Formula & Symmetry & System & Functional & Remark & Strain normal to the (0001) plane [%] \\
\hline
Fe$_5$NiO$_8$ & R$\bar{3}$m & +0.5% equibiaxial strain in (0001) & GGA-PBE & not the ground state & -0.151 \\
NaMoSO & R3m & +1% biaxial strain in the (0001) plane & r²SCAN & - & -0.715 \\
Hf$_2$ZrCr$_2$N$_5$ & R3m & +1% equibiaxial strain in (0001) & GGA-PBEsol & - & -0.833 \\
Hf$_2$ZrS$_6$ & R$\bar{3}$ & +2.25% equibiaxial strain in (0001) & PBE+D3(BJ) & - & -0.934 \\
In$_3$GaN$_4$ & P3m1 & -1% equibiaxial strain in (0001) & GGA-PBE & - & 0.639 \\
TaMn$_2$ & P6$_3$/mmc & -0.8% equibiaxial strain in (0001) & GGA-PBEsol & - & 0.779 \\
Pb$_4$SnSe$_4$Te & R3m & -0.75% equibiaxial strain in (0001) & rev-vdW-DF2 & - & 0.792 \\
SiGe & P3m1 & +1.6% equibiaxial strain in (0001) & GGA-PBE & - & -0.492 \\
MoReS$_3$Se & P3m1 & +0.5% equibiaxial strain in (0001) & PBE+D3(BJ) & - & -0.437 \\
BaHfSi₃O₉ & P6̄c2 & +0.8% equibiaxial strain in (0001) & r²SCAN & - & -0.655 \\
Ag2TaNbO6 & R3 & -2% biaxial strain in the (0001) plane & GGA-PBE & - & 1.992 \\
GaAl$_6$As$_5$Sb$_2$ & R3m & -0.8% equibiaxial strain in (0001) & GGA-PBEsol & - & 0.429 \\
BaSb$_2$O$_6$ & P$\bar{3}$1m & -1.2% equibiaxial strain in (0001) & GGA-PBE & - & 1.058 \\
ScInAl2As4 & P3m1 & -0.75% biaxial strain in the (0001) plane & LDA & - & 0.572 \\
MoSeS & P$\bar{3}$m1 & -1.6% equibiaxial strain in (0001) & r2SCAN+D3(BJ) & - & 0.680 \\
In3GaSb4 & P3m1 & +1.5% biaxial strain in the (0001) plane & GGA-PBEsol & - & -0.738 \\
InGaZnO$_4$ & R3m & +1% equibiaxial strain in (0001) & GGA-PBE & - & -0.948 \\
Ba$_2$CrMnO$_6$ & P$\bar{3}$m1 & -1% equibiaxial strain in (0001) & GGA-PBE & - & 0.298 \\
CdZnO$_2$ & R3m & -1% equibiaxial strain in (0001) & GGA-PBE & - & 0.833 \\
Ca$_2$SiCO$_6$ & R32 & -1.2% equibiaxial strain in (0001) & GGA-PBE & - & 1.399 \\
ZrVTa$_2$Ti$_2$C$_6$ & P3m1 & -3% equibiaxial strain in (0001) & GGA-PBEsol & - & 1.961 \\
Ru$_5$Pt$_3$ & P$\bar{6}$m2 & +2% equibiaxial strain in (0001) & r²SCAN & - & -1.643 \\
MnS & R-3m & -2.25% biaxial strain in the (0001) plane & GGA-PBE & - & 1.914 \\
8H-ZnS & - & -1% equibiaxial strain in (0001) & GGA-PBEsol & - & 0.666 \\
Ta2Nb2MoC5 & R-3m & +3% biaxial strain in the (0001) plane & GGA-PBE & - & -2.272 \\
Ga$_3$AlO$_6$ & R3 & +1.5% equibiaxial strain in (0001) & GGA-PBE & - & -0.946 \\
Ti2VTa2C5 & R-3m & +1.5% biaxial strain in the (0001) plane & r²SCAN & - & -0.871 \\
Hf$_8$Al$_4$CN$_3$ & P$\bar{3}$m1 & +1.5% equibiaxial strain in (0001) & GGA-PBEsol & - & -1.154 \\
CdZnSSe & P3m1 & -1.2% equibiaxial strain in (0001) & GGA-PBE & - & 0.839 \\
BeZnSeTe & P3m1 & +1.5% equibiaxial strain in (0001) & GGA-PBEsol & - & -0.708 \\
CdZnTe$_2$ & P3m1 & +1.6% equibiaxial strain in (0001) & GGA-PBEsol & - & -1.005 \\
In$_2$SeS & R3m & +1.5% equibiaxial strain in (0001) & PBE+D3(BJ) & - & -1.285 \\